DFT results

Calculations on a (100)-oriented orthorhombic CuLa2Pd2 surface (space group Immm) (t_film = 6.8 Å) with PBEsol+DMFT yield a theoretical energy band gap of 0.0 eV.
With r2SCAN, we obtain for monoclinic Al3HfSc (space group C2) a theoretical energy band gap of 0.0 eV.